crystal  system  functional  remark  result
a free-standing (101) film of 8 cation layers cut from polar orthorhombic (Pca21) HfO2  polar axis c, at -1.5% biaxial strain, bare  r²SCAN+rVV10  not checked against measurements; it may have no barrier to the lower form; only metastable  polar displacement at the film center normalized to the bulk value (along the bulk polar direction) 62 %; magnitude of the in-plane cation–anion polar displacement at the film center 0.198 Å; relative cation–anion displacement at the centre of the film (positive for cations shifted towards the positive surface) 0.069 Å
polar o-phase (Pca21) Hf$_{0.5}$Zr$_{0.5}$O$_2$ (010) film with 6 layers of metal ions and vacuum on both sides  bare slab strained biaxially to -3%, with c as the polar axis and Hf planes alternating with Zr planes  r²SCAN+rVV10  not checked against measurements; it may have no barrier to the lower form; only metastable  polar displacement at the film center normalized to the bulk value (along the bulk polar direction) 80 %; magnitude of the out-of-plane cation–anion polar displacement at the film center 0.004 Å